Task: estimate the DFT-r2SCAN result for interstitial Cl in amorphous In-Zn oxide (In:Zn = 5:1) (remark: a learned potential made the glass; not checked against measurements; a lower hop is often missed; one hop doesn't show how mobile it is).
Answer: σ(Ea) over sites, lowest single hop of Cl, q = -1 0.70 eV

Q: What does r²SCAN ΔSCF give for zirconium substituting for scandium next to zirconium substituting for scandium in cubic scandium oxide (Ia-3) (charge 0, on the Sc site with 6 O at 2.08 to 2.16 Å, atom: Zr with 6 O at 2.07 to 2.31 Å, part of the defect) (remark: such values missed their lab check, which had only other elements)?
A: The Zr 3d core-level binding energy shift relative to substitutional Zr on the Sc site in charge state +1 is -1.54 eV, the Zr 3d BE shift due to initial-state effects, relative to the Zr-on-Sc defect at q = +1 is -0.83 eV and the Zr 3d XPS shift due to final-state effects (referenced to zirconium substituting for scandium in the +1 charge state) is -0.71 eV.

Q: What does RPBE//rev-vdW-DF2 give for the reaction Ni(iPr-dad)2* → Ni(CH3CH(CH3)NCHCHNC(CH3)CH3)(iPr-dad)* + H* on Ni/Si-terminated NiSi(111) precovered with 3.9 I per nm² (1.54 nm² cell, iPr-dad: 1,4-diisopropyl-1,4-diazabutadiene) (remark: it binds differently on the clean surface)?
A: The transition-state energy relative to that on the clean surface, both referenced to the gas phase is 1.60 eV.

Task: estimate the RPBE//rev-vdW-DF2 result for the reaction Al(CH3)2(Cp)* → Al(CH3)2* + (Cp)* on Al/Cu-terminated θ-CuAl2(101) (remark: this method puts whole depositions too far uphill).
Answer: ΔE of reaction with adsorbates at infinite separation -0.13 eV